First-principles data

| formula | space group | system | method | remark | result |
|---|---|---|---|---|---|
| Ba2Cu2Cr2Te5S | Pm | - | HSE06 hybrid DFT | doubtful | computed energy gap 0.35 eV |
| Zn4SeTe3 | P3m1 | neutral Zn(i) center, 32-atom cell | WC | - | net spin magnetization integrated over the cell 0.026 μ_B; max. atomic spin moment m_s 0.007 μ_B |
| Ta6W5Al | C2/m | - | HISS | - | N(E) within ~0.4 eV of E_F 0.593 states/eV per atom |
| RbCuFCl2 | I4/mcm | - | r2SCAN meta-GGA | - | N(E) within ~0.2 eV of E_F 0.207 states/eV per atom |
| In2GaPSb2 | I-4m2 | - | HISS | - | computed energy gap 0.61 eV |
| Cr2Pd9Sb | P4/mmm | neutral Pd vacancy (site 1 of 4), 24-atom cell | HSE06 hybrid DFT | - | N(E) within ~0.4 eV of E_F 0.451 states/eV per atom; spin polarization near the Fermi level 13.85 %; net spin magnetization integrated over the cell 14.47 μ_B; max. atomic spin moment m_s 3.606 μ_B |
| Fe2Co2PtNi | P-3m1 | - | PBEsol+SOC | - | N(E) within ~0.2 eV of E_F 0.599 states/eV per atom; max. atomic spin moment m_s 2.705 μ_B; maximum absolute local orbital moment 0.083 μ_B |
| Co2NiAl3 | P3m1 | - | GGA-PBEsol | - | cell volume per atom 12.4 Å3/atom |